Computed values

- YFeCo (No. 74): r2SCAN shear modulus 49 GPa, Young's modulus 126 GPa
- Cu2ZnSiTe4 (No. 82): r2SCAN formation energy -0.2 eV per atom
- SrLa2Se4 (I-42d): HSE06 formation energy -2.3 eV per atom
- brenkite (Ca2(CO3)F2): HSE06 computed least direct gap 7.41 eV